Simulation summary

Q: What does r2SCAN give for BaLuCuS2Se [Cmcm]?
A: The atomic volume is 23.8 Å³/atom.

Task: estimate the AM05 result for CuGa2PS2 [I-4m2] (+4.5% [001] uniaxial strain).
Answer: atomic volume 19.3 Å³/atom